DFT results

Q: What does DFT (PBEsol) give for CuAgZnBr$_{4}$ [P1] (P1 atomic arrangement with 50% mixed pairs)?
A: The energy relative to the P222 order is 18.10 meV/atom.